DFT results

Within r²SCAN+rVV10, Sc4Bi3As (space group Cmmm) is found to have a ΔH_f of -1.01 eV per atom.
Ga2Al2GeO8 (space group C2/m) was studied in r²SCAN, where its K_0 equals 186 GPa.
Within r²SCAN, Dy(SeO3)Cl (space group Pnma) is found to have a density-of-states mass of conduction electrons of 12 m_0, an effective density of states in the conduction band at room temperature of 1.1e+21 cm^-3, an E_CB2 − E_CB1 of 0.00 eV, a hole effective mass of 4.1 m_0, a hole DOS effective mass of 7.3 m_0 and a 300 K effective density of valence-band states N_V of 5e+20 cm^-3.
Within r²SCAN+rVV10, PrH2Cl (space group R-3m) is found to have a m_n* parallel to the (001) plane of 0.87 m_0 and an electron mass parallel to the c-axis of 5.0 m_0.
K4UO5 (space group P-1) was studied in r²SCAN shifted to the HSE06 gap, where its direct absorption onset at α = 1 μm⁻¹ equals 4.60 eV, its computed absorption threshold measured from the band-gap energy equals 0.55 eV, its direct absorption onset at α = 10 μm⁻¹ equals 4.96 eV, its direct-transition absorption coefficient α(589 nm) equals 0.00 per μm and its ideal solar cell efficiency for a 0.5 μm thick absorber with direct absorption only equals 0.0 %.
MnAsO2 (space group P-1) was studied in r²SCAN+U, where its occupation n_3d per Mn atom equals 5.0, its manganese 3d band centre (filled states only, Fermi level at zero) equals -4.88 eV, its occupation n_4s per As atom equals 1.8, its arsenic 4s band centre (filled states only, Fermi level at zero) equals -10.04 eV, its occupation n_4p per As atom equals 2.4 and its arsenic 4p band centre (filled states only, Fermi level at zero) equals -3.99 eV.
CsK2O (space group P-1) was studied in r²SCAN+rVV10, where its G equals 2.2 GPa, its elastic modulus equals 5.9 GPa, its Poisson ratio equals 0.33, its theoretical density equals 2.18 g/cc, its incompressibility K equals 5.3 GPa and its universal elastic anisotropy index equals 12.
Within r²SCAN, Sc5Ir4Zn (space group P4/mmm) is found to have a ⟨q_Bader⟩(Sc) of 1.61 e, a ⟨q_Bader⟩(Ir) of -1.73 e and a ⟨q_Bader⟩(Zn) of -1.10 e.
Y4Rh2Zn (space group P4/mmm) was studied in r²SCAN, where its average Bader volume of Y equals 17.6 Å^3, its average Bader volume of Rh equals 35.5 Å^3 and its average Bader volume of Zn equals 21.8 Å^3.
Within r²SCAN, Cu4Au3Ga2 (space group C2/m) is found to have a first-neighbor distance r(Cu–Ga) of 2.50 Å, a first-neighbor distance r(Au–Ga) of 2.61 Å and a first-neighbor distance r(Cu–Au) of 2.66 Å.
Within r²SCAN, Sc4RhCu2Ga (space group R-3m) (remark: metallic, and in good metals electrons carry most of the heat) is found to have a K/G of 2.24, a longitudinal acoustic velocity of 5.37 km s⁻¹, a shear sound velocity of 2.84 km s⁻¹, a mean sound velocity v_m of 3.17 km s⁻¹, a θ_D of 365 K and a minimum phonon thermal conductivity of 0.92 W m-1 K-1.
Within r²SCAN, HfCoZn2 (space group Pmmn) is found to have a ⟨q_Bader⟩(Hf) of 1.46 e, a ⟨q_Bader⟩(Co) of -0.77 e and a ⟨q_Bader⟩(Zn) of -0.34 e.
Ce2C2Cl (space group C2/c) was studied in r²SCAN, where its distance between nearest carbon atoms equals 1.37 Å, its first-neighbor distance r(Ce–C) equals 2.32 Å and its first-neighbor distance r(Ce–Cl) equals 3.13 Å.
Mn5Ti3O16 (space group Cm) was studied in r²SCAN+U, where its 300 K effective density of valence-band states N_V equals 5.2e+20 cm^-3, its ΔE to next VB (same spin) equals 0.02 eV and its separation of the valence-band edges of the two spin channels equals 0.06 eV.
Rb3CePr2Se6 (space group C2/m) was studied in r²SCAN+rVV10, where its V/N equals 32.8 Å³ per atom.
Within r²SCAN, Ni3PtGa4 (space group R3) is found to have a Ni 3d projected DOS at the Fermi level (states/eV per Ni atom) of 0.38, a Pt 5d projected DOS at the Fermi level (states/eV per Pt atom) of 0.18, a Ga 4s projected DOS at the Fermi level (states/eV per Ga atom) of 0.041 and a Ga 4p projected DOS at the Fermi level (states/eV per Ga atom) of 0.18.
TiNiCuAl (space group F-43m) was studied in r²SCAN, where its G equals 71.5 GPa, its elastic modulus equals 188 GPa, its Poisson ratio equals 0.31, its theoretical density equals 6.35 g/cc, its incompressibility K equals 166 GPa and its universal elastic anisotropy index equals 1.6.
Within r²SCAN+U shifted to the HSE06 gap, Na4FeO3 (space group Cc) is found to have an index of refraction for b-polarized light (589 nm) of 1.80, a refractive index for 589 nm light polarised at an angle of 38° to the a-axis of 1.82 and a n (λ = 589 nm, E at 14° to c) of 1.88.
Within r²SCAN+rVV10, Rb3HoSc2S6 (space group C2/m) is found to have an occupation n_4p per Rb atom of 6.0, a normalized first moment of the occupied Rb 4p projected density of states about the VBM of -10.48 eV, an occupation n_5d per Ho atom of 1.8, an occupation n_3d per Sc atom of 1.5, an occupation n_3p per S atom of 5.0 and a normalized first moment of the occupied S 3p projected density of states about the VBM of -1.69 eV.
Within r²SCAN, Y3Mg2Pd3In (space group Amm2) is found to have a real part of the dielectric function at 633 nm of -3.5 and an imaginary part of the dielectric function at 633 nm of 16.
Al3O3(PO4) (space group R3m) was studied in r²SCAN, where its computed minimum direct band gap equals 6.37 eV.
Within r²SCAN+rVV10, Fr2NaScBr6 (space group Fm-3m) is found to have a ΔH_f of -2.02 eV per atom.
Within r²SCAN+rVV10, Sr6Sn2NSe (space group Fm-3m) is found to have a ⟨q_Bader⟩(Sr) of 1.35 e, a ⟨q_Bader⟩(Sn) of -2.23 e, a ⟨q_Bader⟩(N) of -2.04 e and a ⟨q_Bader⟩(Se) of -1.57 e.
Within r²SCAN, Y2Cu3Ag (space group P4mm) is found to have a V/N of 18.4 Å³ per atom.